Simulation summary

| formula | case | functional | remark | saddle-point energy (isolated molecule + pristine glass taken as zero) [eV] | activation barrier ΔE‡ referenced to the molecule's most stable precursor state at the bond [eV] |
|---|---|---|---|---|---|
| a-SiO2 (normal density, bond-switching model) | reaction Si-O + HF → Si-F + H-O of one molecule with one Si-O bond, at one 1.61 Å bond picked as typical, with the attacked Si bonded to 4 O, and the leaving O to 2 Si at an angle of 141° to the bond | r2SCAN+rVV10 | barely checked against measurements; the glass is a bond-switching model; probably about 0.2 eV too low, to judge by coupled cluster on molecules; the highest of 2 saddles | 1.14 | 1.49 |